{"compound": "trigonal Te", "system": "neutral point defect Cuᵢ, 27-atom supercell, referenced to the pure elements", "method": "PBE+D3(BJ)", "ΔE_f [eV]": 1.07}
{"compound": "tetragonal AgCr₂InO₈", "space_group": "#82", "system": "neutral point defect Hᵢ, 24-atom supercell, referenced to the pure elements", "method": "revPBE", "remark": "doubtful: it includes the strain energy of another functional's geometry", "ΔE_f [eV]": -0.35}
{"compound": "orthorhombic PdPt₃Si₂", "space_group": "#38", "system": "neutral point defect Si_Pd (site 1 of 2), 36-atom supercell, referenced to the pure elements", "method": "r²SCAN", "remark": "doubtful: it includes the strain energy of another functional's geometry", "ΔE_f [eV]": 2.62}
{"compound": "ilmenite-type MnNiO₃", "system": "neutral point defect V_Ni, 40-atom supercell, referenced to the pure elements", "method": "GGA-PBEsol", "ΔE_f [eV]": 2.19}
{"compound": "orthorhombic Mo₃Te₈W", "space_group": "#25", "system": "neutral point defect V_Te (site 3 of 4), 24-atom supercell, referenced to the pure elements", "method": "DFT-LDA", "remark": "doubtful: it includes the strain energy of another functional's geometry", "ΔE_f [eV]": 3.24}
{"compound": "WGeSi", "space_group": "Cm", "system": "neutral Ge vacancy (next to 2 Ge, 3 Si and 5 W), 36-atom cell, from the pure elements", "method": "r²SCAN", "ΔE_f [eV]": 1.62}
{"compound": "tetragonal Al₂MgS₂Se₂", "space_group": "#109", "system": "neutral point defect Mgᵢ, 28-atom supercell, referenced to the pure elements", "method": "r²SCAN", "remark": "doubtful: it includes the strain energy of another functional's geometry", "ΔE_f [eV]": 2.27}
{"compound": "cubic CdGa₄MgO₈", "space_group": "#216", "system": "neutral point defect V_O (next to 1 Cd and 3 Ga), 28-atom supercell, referenced to the pure elements", "method": "SevenNet-l3i5 (machine-learned potential)", "ΔE_f [eV]": 4.08}
{"compound": "trigonal CGeSi₄", "space_group": "#156", "system": "neutral point defect V_Si (site 3 of 4), 24-atom supercell, referenced to the pure elements", "method": "r²SCAN", "ΔE_f [eV]": 2.54}
{"compound": "rhombohedral Ge₇Si₃", "space_group": "#160", "system": "neutral point defect V_Ge (site 7 of 7), Si-rich case, periodic cell with 30 atoms", "method": "PET-MAD-S 1.6 (machine-learned potential)", "ΔE_f [eV]": 2.69}
{"compound": "TiMoC2", "space_group": "R-3m", "system": "neutral Ti-on-Mo antisite, 28-atom cell, from the pure elements", "method": "RPBE", "remark": "doubtful: it includes the strain energy of another functional's geometry", "ΔE_f [eV]": -1.83}
{"compound": "trigonal MoSe₃TeW", "space_group": "#156", "system": "neutral point defect V_W, 24-atom supercell, referenced to the pure elements", "method": "PBE+D3(BJ)", "ΔE_f [eV]": 3.23}